DFT results

wurtzite cadmium monoxide was studied in r2SCAN meta-GGA, where its m*_DOS (electrons) equals 0.066 m0, its 300 K effective density of conduction-band states NC equals 4.2e+17 per cm³, its energy offset of the second conduction band from the first equals 4.25 eV, its hole effective mass mh* equals 1.6 m0, its density-of-states mass md* for holes equals 2.6 m0 and its Nv at room temperature equals 1e+20 per cm³.
skutterudite SrOs4Sb12 was studied in r2SCAN meta-GGA, where its L* equals 75, its a* value equals 2, its CIELAB b* equals -2 and its CIE 1976 a,b chroma equals 2.
Within r2SCAN meta-GGA, intermetallic Ca2La (space group C2/m) is found to have a ΔEf of 0.03 eV per atom.
Within r2SCAN meta-GGA, Sr2CaPd4Zn3 (space group P-4m2) is found to have an average Bader volume per Sr atom of 19.5 Å3, an average Bader volume per Ca atom of 13.8 Å3, an average Bader volume per Pd atom of 26.2 Å3 and an average Bader volume per Zn atom of 18.3 Å3.